{"compound": "Hf₂Zr₂O", "space_group": "P4/mmm", "system": "interstitial nickel atom", "method": "r2SCAN meta-GGA", "lattice volume expansion due to a single nickel interstitial [Å³]": 14.5, "change in total magnetic moment of the cell on adding one Ni atom [μ_B]": 0.00}
{"compound": "Sc₃MoN₄", "space_group": "P2/c", "system": "interstitial nickel atom", "method": "r2SCAN meta-GGA", "lattice volume expansion due to a single nickel interstitial [Å³]": 19.1, "change in total magnetic moment of the cell on adding one Ni atom [μ_B]": 0.00}